Computed values

h-BN (P63/mmc, hexagonal), oxygen–oxygen complex (O(N)–O(N)), 0 charge state, lattice parameters fixed at experimental values; r²SCAN (remark: such values missed their lab check); initial-state N 1s binding-energy shift from the perfect crystal (one atom 3.7 Å from the defect's centre): -0.11 eV
wurtzite AlN, gallium–germanium complex (Ga(Al)–Ge(Al)), net charge +1 e; r²SCAN (remark: such values missed their lab check); initial-state N 1s binding-energy shift from the perfect crystal (one atom 1.1 Å from the defect's centre): 1.52 eV; initial-state N 1s binding-energy shift from the perfect crystal (one atom 2.0 Å from the defect's centre): 1.42 eV; initial-state N 1s binding-energy shift from the perfect crystal (mean over 2 atoms 2.5 Å from the defect's centre): 0.66 eV; initial-state N 1s binding-energy shift from the perfect crystal (mean over 2 atoms 3.0 Å from the defect's centre): 1.38 eV; initial-state N 1s binding-energy shift from the perfect crystal (one atom 3.3 Å from the defect's centre): 0.64 eV; initial-state N 1s binding-energy shift from the perfect crystal (one atom 4.4 Å from the defect's centre): 0.48 eV
beta-Si3N4 (P63/m, hexagonal), carbon–titanium complex (C(Si)–Ti(Si)), net charge -2 e; r²SCAN (remark: such values missed their lab check; the ground state's spin is unsure); initial-state N 1s binding-energy shift from the perfect crystal (one atom 1.3 Å from the defect's centre): -1.01 eV; initial-state N 1s binding-energy shift from the perfect crystal (one atom 2.1 Å from the defect's centre): -0.62 eV; initial-state N 1s binding-energy shift from the perfect crystal (one atom 2.2 Å from the defect's centre): -1.84 eV; initial-state Si 2p binding-energy shift from the perfect crystal (one atom 2.4 Å from the defect's centre): -1.39 eV; initial-state N 1s binding-energy shift from the perfect crystal (one atom 2.4 Å from the defect's centre): -0.31 eV; initial-state N 1s binding-energy shift from the perfect crystal (one atom 2.6 Å from the defect's centre): -0.49 eV
wurtzite GaN, calcium–hydrogen complex (Ca(Ga)–H(i)), net charge 0 e; r²SCAN (remark: such values missed their lab check); initial-state N 1s binding-energy shift from the perfect crystal (one atom 0.6 Å from the defect's centre): 0.55 eV; initial-state N 1s binding-energy shift from the perfect crystal (one atom 3.1 Å from the defect's centre): 0.31 eV; initial-state N 1s binding-energy shift from the perfect crystal (one atom 3.2 Å from the defect's centre): -0.89 eV; initial-state N 1s binding-energy shift from the perfect crystal (mean over 2 atoms 3.3 Å from the defect's centre, the lower in value of 2 sorts there): -0.99 eV; initial-state N 1s binding-energy shift from the perfect crystal (mean over 3 atoms 3.3 Å from the defect's centre, the higher in value of 2 sorts there): 0.11 eV; initial-state N 1s binding-energy shift from the perfect crystal (one atom 3.4 Å from the defect's centre): 0.11 eV